First-principles data

[PBEsol] wolframite nickel tungsten oxide (001), film thickness 4.9 Å (remark: not the ground state): surface formation energy = 1.1 J/m²
[HSEsol] zirconium titanate in Pmc21, P substituting for O (P_{O}) (next to 1 Ti and 2 Zr), substituted fraction x = 1/16: calculated HOMO-LUMO gap = 1.683 eV, total magnetization of the cell = 1 Bohr magnetons, maximum local spin moment = 0.441 Bohr magnetons
[LDA] Mg2TiSnO6 in R3: calculated energy band gap = 3.3 eV
[PBE] MgMnRh4O8 in F-43m: ρ = 6.360 g/cm³, mean NN distance = 2.046 angstrom, a-axis length = 8.646 angstrom, mean bond length at the Mg site for 4-fold coordination = 2.033 angstrom, mean bond length at the Mn site for 4-fold coordination = 2.043 angstrom